Calculated properties

r2SCAN+rVV10 predicts that one Zr atom on free-standing monolayer 1T-PtS2 with one S vacancy in the upper face (where it lands from above, in a periodic sheet of 47 atoms) has an energy of the highest occupied state referenced to the atom-side vacuum level of -5.97 eV and an E_LUMO vs. vacuum level on the side with the atom of -4.16 eV.